formula & symmetry & case & expt. & method & remark & result \\
\hline
1T-TiSSe & - & sheet, 2-layer & - & rVV10 & - & average nearest-neighbor distance 2.486 Å; thickness between the outermost atoms 8.957 Å; average layer spacing d_avg 5.975 Å \\
orthorhombic TiTaSi₂(100) surface & Immm, No. 71 & 5.4-Å-thick slab & - & DFT-PBEsol & doubtful: it includes the strain energy of another functional's geometry & specific surface energy 2.32 J m⁻² \\
monoclinic yttrium orthoniobate(100) surface & P2₁, No. 4 & 10.4-Å-thick slab & - & DFT-PBE & - & specific surface energy 0.84 J m⁻² \\
tetragonal LiAgCl₂(110) surface & P4/mmm, No. 123 & 13.3-Å-thick slab & - & HSE06@PBE & - & electron affinity (EA) 3.17 eV \\
GeSb₂Se₂Te₂ & - & sheet & - & DFT (LDA) & doubtful & electron affinity (EA) 5.82 eV \\
orthorhombic Ta₃CN₂(010) surface & Amm2, No. 38 & 4.6-Å-thick slab & - & DFT-PBEsol & - & average nearest-neighbor distance 2.016 Å; film thickness measured between the outermost atomic centers 3.497 Å; closest atom–atom distance 1.991 Å \\
CoCu & C2/m & (100) surface, 8.2 Å film & - & EAM (force field) & - & specific surface energy 1.69 J m⁻² \\
monoclinic Li₄Au₂GaP & Cm, No. 8 & - & - & DFT-PBE & - & D(E) averaged from about 0.4 eV below to about 0.4 eV above EF 0.224 states/eV per atom \\
cotunnite-type CaH2 & Pnma & - & - & HSE06@PBE & - & calculated direct gap Eg,dir 5.035 eV \\
cubic barium metatitanate & Pm-3m, No. 221 & vanadium-on-titanium substitution, x_V = 25% & undoped BaTiO3 (Pm-3m): band gap = 3.41 eV (thermal gap from high-temperature equilibrium conductivity (above 600 C), conductivity minimum vs PO2) & PBE0 & - & calculated maximum gap around the Fermi energy 2.440 eV; calculated electronic gap between occupied and empty levels 0.000 eV \\
LaMnAs & P4/nmm & (100) surface, 8.0 Å film & - & DFT-PBEsol & - & average nearest-neighbor distance 2.521 Å; film thickness measured between the outermost atomic centers 6.237 Å; closest atom–atom distance 2.346 Å \\
silver monochloride & - & (110) film, approximately 10 Å thick & - & PBE+D3(BJ) & - & electron affinity (EA) 4.52 eV \\
InMnO3 & P63/mmc & neutral In-on-Mn antisite, 30-atom cell & - & DFT-HSE06 & not the ground state & net spin magnetic moment per cell 20 μB; maximum local spin moment 3.275 μB \\
cubic Si₄GeC₃ & P-43m, No. 215 & neutral carbon vacancy, 32-atom host supercell, chemical potentials taken from the elemental phases & - & PET-OMat-S (machine-learned potential) & - & formation enthalpy -0.61 eV \\
monoclinic AlIn₃P₂AsSb & Pm, No. 6 & zinc-on-indium substitution (next to 1 As, 1 P and 2 Sb), x_Zn = 16.7% & - & DFT-r2SCAN & - & unit cell dimension a 7.260 Å; lattice parameter b 4.113 Å; c lattice constant 7.435 Å; avg. dopant–NN distance (4 neighbors) 2.512 Å; change in cell volume per atom -3.709 % \\
tetragonal Ga₃As₂Sb(100) surface & I-4m2, No. 119 & 4.1-Å-thick slab & - & PET-MAD-S 1.6 (machine-learned potential) & - & specific surface energy 0.52 J m⁻² \\